First-principles data

Calculations on NbOI₂-structured NbOI₂ in the monolayer limit (with -2% biaxial strain applied, after relaxing an initially polar structure) with DFT-r2SCAN (remark: the same calculation in r2SCAN+rVV10 missed its lab check; it has no polar well) yield a polar displacement of the metals along the metal-oxygen chain axis of 0.001 Å. With rev-vdW-DF2 on r²SCAN+rVV10 geometries, we obtain for the reaction Si-O + NH3 → Si-NH2 + H-O of one molecule with one Si-O bond in a-MgSiO₃ (via the lowest-energy TS located among the bonds studied) (remark: barely checked against measurements; a learned potential made the glass; probably about 0.2 eV too low, to judge by coupled cluster on molecules; the search is unsure in glasses with a metal; the attacked bond doesn't fully break; a higher saddle may lie on the way; includes the molecule's move from another atom, where it may react more easily) an ETS − E(lowest state of the molecule beside the bond) of 1.54 eV. With r²SCAN+rVV10, we obtain for the reaction O-H* + Ru(C6H6)(chd) → O-Ru(C6H6)(chd·H)* (Ru(C6H6)(chd) = (benzene)(1,3-cyclohexadiene)ruthenium) at a full inhibitor layer of bis(dimethylamino)dimethylsilane (bound by SiMe2(NMe2)2 + H* → SiC4H12N* + C2H7N; 2.1 per nm²), less one molecule per cell, on a-SiO₂ (4.1 OH/nm²) (1.45 nm² supercell) (remark: not checked against measurements; from a constrained structure, not a true saddle; one patch of a glass that a learned potential made; the reference layer relaxed to a lower form; the slab has a lower form) a transition-state energy relative to the separated reactants of 1.16 eV, a reaction barrier from the adsorbed state of 1.95 eV and an inhibitor-induced shift in transition-state energy (inhibited minus uninhibited surface, each at its best site) of 1.49 eV. With RPBE + Boltzmann transport, we obtain for MgPd5P in P4/mmm (remark: the same calculation in r2SCAN missed its lab check) an electron mean free path λ along a at 295 K, from the ρλ product and the phonon-limited resistivity of 15.7 nm, an electron mean free path in the c direction at 295 K, as the ρλ product over the electron-phonon resistivity of 14.7 nm, a λe along a (current-weighted, T = 295 K) of 17.5 nm and a current-weighted electron MFP along c at 295 K of 15.8 nm. Calculations on a surface O atom (bonded to 2 Al, and to Si of the adsorbate; 0.3 Å above the adsorbate-free surface's top heavy atom) beside intact adsorbed SiF4 on clean α-Al₂O₃(0001) slab (surface concentration Γ = 0.73 nm⁻²) with r²SCAN ΔSCF on r²SCAN+rVV10 geometries (remark: its lab check passed, but had no case like this; partly dissociated, with a bond stretched by over 18%; a bond of the surface opens) yield a binding energy Eb of the oxygen 1s level with respect to the vacuum level of the surface without adsorbates (calibrated to one measured line) of 537.64 eV, a binding energy offset of the oxygen 1s photoemission peak from the substrate's own peak of 2.30 eV, an O 1s core-level shift excluding final-state screening, relative to the same line of the substrate of 1.84 eV and a core-hole screening contribution to the O 1s BE shift relative to the substrate signal of 0.46 eV. With DFT-r2SCAN, we obtain for cleavage through a sheet of S on Cu sites in the (111) plane of Cu in Fm-3m (4.52 S per nm² or 1 per 4 primitive cells of the plane, neutral cell, cut between atomic planes 2.06 Å apart, with S in the crystal before cleaving) a QTAIM atomic charge q(S) of -0.71 e, a minimum S-Cu distance of 2.527 angstrom and a dilation normal to the plane of the sheet of 0.10 angstrom. With ωB97M-V//r²SCAN+rVV10, we obtain for the reaction Hf* + 4 Cl* + 2 C2H6(g) → Hf vacancy + HfCl2(C2H5)2(g) + 2 HCl(g) at a top Hf atom (originally bonded to 4 O and 3 Cl) on chlorinated monoclinic HfO2(-111), with 9.2 Cl per nm² (1.31 nm² cell) (remark: r2SCAN+rVV10 missed its lab check on which materials etch; includes the strain of a crowded layer; may include a rearrangement of the surface) an overall reaction energy, normalised to the number of atoms removed of 6.10 eV. Calculations on 4H-type TbScO₃ (zero applied stress) with r²SCAN+rVV10 (remark: not checked against measurements; the 4H hexagonal cell's phonons weren't tested) yield an energy relative to perovskite of 556.8 meV per formula unit. Calculations on an inhibitor layer of 3-hexyne (bound by hexyne + H* → C6H11*) on hydroxylated m-ZrO₂(-111) with 4.5 bridging OH/nm² (in-plane cell area 1.33 nm², areal density of 0.8 molecules/nm²) with r²SCAN+rVV10 (remark: sensitive to the site; this layer may not form) yield a mean C-Zr bond length to the surface of 2.80 angstrom, a mean C-O bond length to the surface of 1.32 angstrom, an average Bader charge on each molecule's largest adsorbed fragment of 0.60 e and a change in surface dipole moment per simulation cell from the uninhibited surface (positive when its positive end faces outward) of 0.11 e Å. Calculations on XeF₂ on bare CoSi₂(111) terminated by a Si-Co-Si trilayer (coverage 0.91 per nm², reacted: split into Xe (unbound) and 2 × F (on Si), 2 Xe-F bonds opened) with r²SCAN+rVV10 yield a ΔEc,nl on adsorption (nonlocal dispersion term) of -0.20 eV. With scalar-relativistic r²SCAN, we obtain for the Br–Zr pair (neutral atoms, isolated) (sign convention: + for a positive Zr end, state: lowest found) a dipole moment with the atoms 0.7 Å apart of -1.50 D, a dipole moment with the atoms 0.8 Å apart of -1.70 D, a dipole moment with the atoms 0.9 Å apart of -1.66 D, a dipole moment with the atoms 1 Å apart of -1.17 D, a dipole moment with the atoms 1.1 Å apart of -0.40 D and a dipole moment with the atoms 1.2 Å apart of -1.77 D. Calculations on the CCHCHCCHC/Ni(111) adsorption system with optB88-vdW//rev-vdW-DF2 (remark: the same calculation in rev-vdW-DF2 missed its lab check) yield a ΔE_form (ref. CH₄(g) and H₂(g)) of 7.19 eV. Calculations on tetragonal (P42/nmc) Hf0.5Zr0.5O2 with Al on 12.5% of the cation sites and compensating vacancies on 3.12% of the O sites (clamped to the polar phase's (001) plane at 0% biaxial strain, in its own lowest orientation, one quasi-random Hf14Zr14Al4O62 cell) with DFT-PBEsol (remark: not checked against measurements; the tetragonal cell is distorted, and is tetragonal only on average) yield a pseudocubic short-axis length of 4.995 angstrom, an intermediate pseudocubic lattice parameter of 5.040 angstrom and a longest pseudocubic lattice parameter of 5.218 angstrom. With RPBE//rev-vdW-DF2, we obtain for the decomposition of surface-bound CHCHCHC to surface-bound CCHCHC and hydrogen adatom on Ir(111) (remark: not checked against measurements) a ΔE_rxn (species adsorbed separately) of -0.22 eV. Calculations on the aqueous conversion of [Pt(C2H7NO)(H2O)2]²⁺ (square planar, singlet, ligand bound by 1 alcohol OH and 1 amine N, protonated at coordinated alcohol O) to [Pt(C2H7NO)(H2O)3]²⁺ (square planar, singlet, ligand bound by 1 amine N, protonated at alcohol O) (balanced by liquid water; ligand, in any protonation state: ethanolamine) with ωB97M-V/SMD//B3LYP-D4 with no outer waters (remark: not checked against measurements) yield a standard Gibbs free energy change at 25 °C of 9.4 kJ/mol. With r²SCAN + T-matrix and Boltzmann transport, we obtain for Sc on Ga's site in wurtzite GaN in P63mc (neutral, 1e20 defects/cm³) (remark: this method missed its lab check) an average inverse relaxation time for phonon-defect scattering at 1 THz (mass term only) of 0.0056 ns⁻¹, an average inverse relaxation time for phonon-defect scattering at 1.5 THz (mass term only) of 0.029 ns⁻¹, an average inverse relaxation time for phonon-defect scattering at 2 THz (mass term only) of 0.092 ns⁻¹, an average inverse relaxation time for phonon-defect scattering at 3 THz (mass term only) of 0.51 ns⁻¹, an average inverse relaxation time for phonon-defect scattering at 4 THz (mass term only) of 2.2 ns⁻¹ and an average inverse relaxation time for phonon-defect scattering at 6 THz (mass term only) of 18 ns⁻¹. With r²SCAN on PBEsol geometries, we obtain for randomly distributed Si vacancies in Mo₃Si (trimolybdenum silicide) in Pm-3n (defect-to-lattice-site ratio 3.1:100, corresponding to 12% of the silicon positions) an approximate relative contribution of silicon to the PDOS at EF of 2 % and an approximate relative contribution of molybdenum to the PDOS at EF of 98 %. Calculations on rutile TiO2 with 6 Ge for Ti in 8 formula units (one quasi-random cell, stress-free, space group Imm2, the ideal rutile cell's axes a ≤ b, single domain at 0 K and fixed strain) with r²SCAN+rVV10 with PBEsol's Born charges and ε∞ (remark: this method missed its lab check; functionals disagree over twofold along one direction; undoped rutile TiO2 comes out much too soft) yield a min. principal dielectric constant (static) of 17.5, a principal static dielectric constant ε2 (ε1 ≤ ε2 ≤ ε3) of 26.9 and a largest eigenvalue of the static dielectric tensor of 62.4. Calculations on an interstitial H atom next to a vacancy on the N sublattice in AlN (aluminum nitride) (charge -2, atom: N with 4 Al at 1.83 to 1.95 Å, 2.3 Å from the defect) with PBEsol ΔSCF on r²SCAN geometries (remark: such values missed their lab check) yield a N 1s core-level binding energy shift from the defect-free crystal of -1.49 eV. Calculations on the gas-phase dissociation Ti(C5Me5)(OMe)2 → Ti(C5Me5)(OMe) + OCH3 with ωB97M-V//ωB97X-D3(BJ) (remark: not checked against measurements) yield an energy required to break the bond at T = 0 K of 4.45 eV. Calculations on wurtzite-type GaN with ytterbium substituted on 33.3% of the cation sites (zero stress, single Ga₃₂Yb₁₆N₄₈ SQS, lowest-energy unconstrained switching path found, 48 f.u. reversed) with r²SCAN+rVV10 (remark: 4f levels left out) yield a V‡ per cation site of 26.21 Å3, a (c/a)_TS of 1.559 and a calculated band-gap energy (at the transition state) of 2.0 eV. With r²SCAN + Boltzmann transport with a constant mean free path, we obtain for LaRuSi₂ in P2₁/m (r2SCAN-relaxed structure, b < a < c) (remark: this method missed its lab check; a component's sign depends on the scattering that is assumed) a directional mean of the ordinary Hall coefficient for ωcτ ≪ 1 at 295 K (RH < 0 for electrons) of 1.85 ×10⁻¹⁰ m³/C. With harmonic transition-state theory on rev-vdW-DF2, we obtain for the MoO₂Cl₂ + H → MoO₂Cl + HCl reaction with all species adsorbed on Mo(111) (remark: this method missed its lab check on barriers; probably too high; only an estimate, as no saddle converged; a reactant or product has no intact minimum) a common logarithm of the rate constant of the forward reaction in s⁻¹ per site, at 200 °C and unit coverages of -12.6, a common logarithm of the rate constant of the forward reaction in s⁻¹ per site, at 300 °C and unit coverages of -7.7 and a common logarithm of the rate constant of the forward reaction in s⁻¹ per site, at 400 °C and unit coverages of -4.2. With optB88-vdW//rev-vdW-DF2, we obtain for NH₃* → NH₂* + H* on N/Ti-terminated TiN(100) (remark: the same calculation in rev-vdW-DF2 missed its lab check) a barrier height from the adsorbed reactant to the transition state of 1.08 eV and an Ea,app (from the gas-phase reactant) of 0.19 eV. Calculations on an O atom (neighbours Ga at 1.81 Å (which has 4 O), Ga at 1.86 Å (4 O), In at 2.23 Å (6 O); 2.62 Å from the defect) at an O vacancy (charge +2; the missing O was bonded to 1 In, 1 Ga and 2 Zn; nearest metals Zn at 1.9 Å, Ga at 2.1 Å, Zn at 2.5 Å, In at 3.0 Å and Ga at 3.1 Å) in amorphous InGaZnO₄ (1 eV smearing, energy calibration from the experimental ZnO peak position) with r²SCAN with half a core hole (remark: such values missed their lab check; a learned potential made the glass) yield an O K-edge absorption onset at a cross section of 0.25 Mb of 532.26 eV, an O K-edge XAS centroid (528–548 eV) of 539.09 eV, an O K-edge XAS peak position (1st of 3 peaks) of 534.3 eV, an O K-edge photoabsorption peak location (no. 2 of 3) of 537.5 eV and an O K-edge XAS peak energy E_peak (3rd of 3) of 541.0 eV. With HSE06 on r²SCAN geometries, we obtain for an In atom (bonded to 5 O; 2.12 Å from the defect) at an O vacancy (charge 0; the missing O was bonded to 4 In; nearest metals In at 1.9 Å, In at 2.1 Å, In at 2.2 Å, In at 2.4 Å and Zn at 3.5 Å) in amorphous oxide of In and Zn in the atomic ratio 1:1 (remark: such values missed their lab check, which had only other elements; a learned potential made the glass; it may ionize in a larger cell) an indium-115 quadrupolar coupling C_Q of -274 MHz. With HSE06 on r²SCAN geometries, we obtain for an In atom (bonded to 6 O; 3.61 Å from the defect) at interstitial H (charge +1; as a hydroxyl; nearest metals In at 2.6 Å, Zn at 2.6 Å, In at 2.7 Å, In at 3.1 Å and In at 3.2 Å) in amorphous In-Zn oxide (In:Zn = 2:1) (remark: such values missed their lab check, which had only other elements; a learned potential made the glass; includes a lasting rearrangement of the glass) an indium-115 quadrupolar coupling C_Q of 157 MHz. Calculations on the gas-phase reaction Si2H6 → SiH3SiH2 + H with r²SCAN+rVV10//PBE0-D3(BJ) (remark: not checked against measurements) yield a ΔH_298K of reaction of 353.7 kJ/mol. With a mean-field microkinetic model on optB88-vdW//rev-vdW-DF2 (worse than guessing on published processes), we obtain for thermal ALD Rh on Rh(111), pulse sequence [RhCl(CO)₂]2 → O₂ → H₂ (doses: 10 Pa for 2 s then 100 Pa for 10 s then 100 Pa for 10 s, with 5 s purges) (remark: this model missed its lab check; the model has no sink for the precursor's carbon, so any that stays limits growth; unlimited, CVD-like growth from an endless supply of gas) a net Rh atom uptake per ALD cycle at 300 °C of 10 atoms/nm² and a net Rh atom uptake per ALD cycle at 400 °C of 200 atoms/nm². With HSE06//r²SCAN+rVV10, we obtain for OH-covered anatase TiO₂(001) with 4.7 nm⁻² on-top OH, after one-for-one F-for-OH exchange of 1.6 OH nm⁻² (1.28 nm² surface cell) (remark: a rebuilt layer, which a real surface needn't reach) a HOMO level of the slab relative to vacuum of -9.14 eV and an absolute conduction band edge energy of the slab (vacuum scale) of -5.18 eV. With CCSD(T)//ωB97X-D3(BJ), we obtain for the reaction TeI₄(g) + e⁻ → TeI₃⁺(g) + I(g) + 2e⁻ (remark: not checked against measurements) a thermochemical threshold at 0 K of 8.20 eV. Calculations on the gas-phase reaction GeHF3 → GeHF2 + F with a collision-limit estimate on CCSD(T)//PBE0-D3(BJ) (remark: not checked against measurements) yield an upper limit of log10 k∞ (k∞ in s⁻¹) at 200 °C of -41.8, an upper limit of log10 k∞ (k∞ in s⁻¹) at 300 °C of -31.4 and an upper limit of log10 k∞ (k∞ in s⁻¹) at 400 °C of -24.1.